At the PBE0-D3(BJ)//ωB97X-D3(BJ) level, the protonolysis reaction MoCl4 + (CH3)2NNH2 → Mo(CH3N(CH3)NH)Cl3 + HCl in the gas phase (remark: the same calculation in ωB97M-V missed its lab check on transition metals' reaction enthalpies) shows a ΔHr(T = 298 K) of -22.2 kJ/mol. According to CCSD(T)//PBE0-D3(BJ), the gas-phase reaction GaMe2(StBu) → GaMe2(SH) + Me2C=CH2 (remark: not checked against measurements) has a 298 K reaction enthalpy of 67.7 kJ/mol.